Computed values

r2SCAN+rVV10 gives the lanthanum aluminate (11−20)/cobalt (0001) interface an equilibrium interface separation deq of 1.64 angstrom. r2SCAN+rVV10 predicts that Sb(0001) on SrF2(111) (fluorite structure) has an equilibrium interface separation deq of 3.09 angstrom. r2SCAN+rVV10 predicts that the beryllium oxide (10−10)/scandium trialuminide (111) interface has an equilibrium interface separation deq of 2.40 angstrom. r2SCAN+rVV10 predicts that the baddeleyite-structured hafnium oxide (−111)/copper (111) interface has an equilibrium interface separation deq of 1.76 angstrom. r2SCAN+rVV10 predicts that the tungsten trioxide (010)/silver (001) interface has an equilibrium interface separation deq of 1.73 angstrom. r2SCAN+rVV10 gives the lithium carbonate (001)/tin (100) interface an equilibrium interface separation deq of 3.27 angstrom. r2SCAN+rVV10 gives Ni(001) on MgAl2O4(001) (spinel structure) an equilibrium interface separation deq of 2.15 angstrom. r2SCAN+rVV10 predicts that Ta(110) on Al2O3(100) (β-gallia structure) has an equilibrium interface separation deq of 2.43 angstrom. r2SCAN+rVV10 predicts that the Hf-terminated strontium hafnate (101)/titanium nitride (001) interface has an equilibrium interface separation deq of 2.11 angstrom. r2SCAN+rVV10 gives NiAl(110) on HfO2(001) (baddeleyite structure) an equilibrium interface separation deq of 1.76 angstrom. r2SCAN+rVV10 predicts that the tellurium dioxide (101)/platinum (001) interface has an equilibrium interface separation deq of 2.03 angstrom. r2SCAN+rVV10 predicts that the tetragonal zirconia-structured zirconia (101)/antimony (0001) interface has an equilibrium interface separation deq of 2.83 angstrom. r2SCAN+rVV10 gives the lanthanum aluminate (10−14)/cobalt aluminide (110) interface an equilibrium interface separation deq of 2.27 angstrom. r2SCAN+rVV10 predicts that Zn(0001) on ZnF2(110) (rutile structure) has an equilibrium interface separation deq of 2.44 angstrom. r2SCAN+rVV10 predicts that the barium fluoride (111)/beryllium (0001) interface has an equilibrium interface separation deq of 2.16 angstrom. r2SCAN+rVV10 gives the rutile-structured titanium dioxide (110)/CuAu (101) interface an equilibrium interface separation deq of 1.98 angstrom. r2SCAN+rVV10 predicts that the tetragonal zirconia-structured hafnium oxide (101)/antimony (0001) interface has an equilibrium interface separation deq of 2.57 angstrom. r2SCAN+rVV10 predicts that the zinc oxide (10−10)/bismuth (0001) interface has an equilibrium interface separation deq of 2.48 angstrom. r2SCAN+rVV10 gives the lithium tantalate (11−20)/palladium (111) interface an equilibrium interface separation deq of 1.72 angstrom. r2SCAN+rVV10 gives the baddeleyite-structured zirconia (111)/copper (001) interface an equilibrium interface separation deq of 1.82 angstrom. r2SCAN+rVV10 predicts that Mg(0001) on BaF2(111) (fluorite structure) has an equilibrium interface separation deq of 2.36 angstrom. r2SCAN+rVV10 predicts that the scandium oxide (110)/nickel monoaluminide (110) interface has an equilibrium interface separation deq of 2.12 angstrom. r2SCAN+rVV10 predicts that Ba(110) on Sr-ended SrZrO3(101) (orthorhombic perovskite structure) has an equilibrium interface separation deq of 2.62 angstrom. r2SCAN+rVV10 gives the yttrium fluoride (001)/nickel monoaluminide (110) interface an equilibrium interface separation deq of 1.97 angstrom.